Simulation summary

DFT-LDA gives a chlorine-for-sulfur substitution (site 3 of 6) in trigonal S6Sn3Te2Ti in P3m1 (site fraction 1/24) (remark: doubtful: it includes the strain energy of another functional's geometry) a substitution energy of -0.30 eV. GGA-PBEsol predicts that an arsenic-for-silicon substitution in tetragonal zirconium silicon sulfide (ZrSiS) in P4/nmm (site fraction 1/8) has a substitution energy of 0.26 eV. HSE06 hybrid DFT predicts that C substituting for Zn in Zn2SiO4 in I-42d (1 in 8) has a substitution energy of 7.14 eV. r2SCAN meta-GGA predicts that Re substituting for Ni (site 1 of 2) in SrNi4O8 in R-3m (1 in 8) (remark: doubtful: it includes the strain energy of another functional's geometry) has a substitution energy of -2.15 eV. r2SCAN+D3(BJ)+SOC gives Ti substituting for Ta (site 2 of 2) in HfTaNbC3 in P4mm (1 in 8) (remark: doubtful: it includes the strain energy of another functional's geometry) a substitution energy of -0.84 eV. MACE-MPA-0 (machine-learned potential) gives Ca substituting for Na in Na2UO4 in Pbam (1 in 8) a substitution energy of -2.75 eV. GGA-PBEsol predicts that a nitrogen-for-oxygen substitution (site 2 of 5) in monoclinic O12TaTi5 in C2/m (site fraction 1/24) has a substitution energy of 3.01 eV. HSE06 hybrid DFT predicts that Ge substituting for S in 2H-TaS2 in P63/mmc (1 in 16) (remark: doubtful: it includes the strain energy of another functional's geometry) has a substitution energy of 2.90 eV.